[vdW-DF-cx] Pt2NiAl3 in #160, aluminum-site gallium (Ga_Al) (site 2 of 3), 4.76% Ga-doped: density of states within about 0.4 eV of the Fermi energy = 0.505 states/eV per atom